double perovskite Ba2ZnOsO6 / PBE / volume 13.6 Å³/atom
BaSrHf2O6 (space group R3m) / MACE-MPA-0+D3(BJ) (machine-learned potential) (remark: doubtful) / volume 14.3 Å³/atom
tetragonal TaNbRu2 (space group P4mm), +3% biaxial strain in the (110) plane / PBEsol / volume 15.9 Å³/atom
rhombohedral Ge7Si3 (space group R3m) / PET-OMat-S (machine-learned potential) (remark: without LO-TO splitting) / top optical phonon 453 cm-1
trigonal ScLuAl2O6 (space group P-3m1) / WC / theoretical smallest direct gap 3.955 eV
CdHgSTe (space group P3m1), -0.5% uniaxial strain along [0001] / PBE+D3(BJ) / energy relative to the unstrained cell 0.136 meV/atom / uniaxial stress, positive in tension -0.284 GPa
ZnSn2GeO4 (space group Cm), at 2 GPa / rev-vdW-DF2 / mean electron mass 1.13 m_e
hexagonal Rb2CdHfSe4 (space group P-6m2), +1.5% biaxial strain in the (0001) plane / SCAN (remark: doubtful) / density of states within about 0.2 eV of the Fermi level 0.550 states/eV per atom